LDA run on Sr₂HfSnO₆ (Fm3̄m), at 3 GPa finished: atomic volume = 13.0 Å³ per atom
PBEsol run on Ag₆GaSn (Pmm2), (001) biaxial strain, ε = +1.5% finished: atomic volume = 17.5 Å³ per atom